With r2SCAN+rVV10, we obtain for (tert-butylimido)tris(dimethylamido)tantalum adsorbed on a full inhibitor layer of butanethiol (bound by BuSH → C4H9S* + ½ H2; 6.1 per nm²) on W (110), bare (1.48 nm² cell) a shortest distance from the molecule's Ta to an inhibitor's H of 3.37 Å, a height of the precursor's Ta above the undisturbed layer's top heavy atom of 4.3 Å and a net Bader charge of the adsorbed molecule of 0.01 e.